Simulation summary

Within HSE06, tetragonal Ba3Hf2O7 (I4/mmm, no. 139) is found to have a net moment of 0.00 μB per atom.

The Vac_Rh⁰ defect in orthorhombic ZrRhSi2 (Pnma, no. 62) (Rh-rich regime) was studied in r²SCAN, where its defect formation energy equals 2.77 eV.

triclinic Ta2Sb4O11 (P-1, no. 2) was studied in a learned potential, on slabs that it relaxed and DFT didn't, where its mean surface energy of the equilibrium shape, from slabs that a learned potential relaxed and DFT didn't equals 0.583 J/m², its share of the equilibrium shape on its main form of face, from slabs that a learned potential relaxed and DFT didn't equals 29 %, its flatness of the equilibrium shape, from slabs that a learned potential relaxed and DFT didn't equals 1.02, its elongation of the equilibrium shape, from slabs that a learned potential relaxed and DFT didn't equals 1.13 and its sphericity of the equilibrium shape, from slabs that a learned potential relaxed and DFT didn't equals 0.87.

FeTa2O6 (P42/mnm) was studied in HSE06, where its theoretical band gap equals 2.49 eV.

Zn2SnO4 (P4122) was studied in r²SCAN, where its hole self-trapping energy equals 0.423 eV and its depth of the self-trapped hole's level equals 1.08 eV.

Within r²SCAN, tetragonal DyCu2Ge2 (I4/mmm, no. 139) is found to have a density of 8.72 g/cm³, an energy above competing phases of -44 meV/atom and a states at Fermi level of 0.22 per eV per atom.

Within r²SCAN, triclinic CsAs2Te4 (P1, no. 1) is found to have a net moment of 0.00 μB per atom.

a (100)-oriented monoclinic Ba2Bi2O5 surface (P2_1/c, no. 14) was studied in r²SCAN+rVV10, where its ionization potential equals 5.01 eV.

Cu2ZnSiS4 (Pc) was studied in DD-RSH-CAM with spin-orbit coupling, where its theoretical excess of the least direct gap over the band gap by DD-RSH-CAM equals 0.00 eV.

a (113)-oriented monoclinic Pd6Pt3Ga surface (P2_1/m, no. 11) was studied in r²SCAN, where its work function equals 5.23 eV.

The (112) surface of Sc2Co2Al (Immm) was studied in r²SCAN, where its surface energy equals 1.63 J/m².

CaCo15(CO3)16 (R-3) was studied in r²SCAN+U, where its volume equals 9.5 Å³ per atom.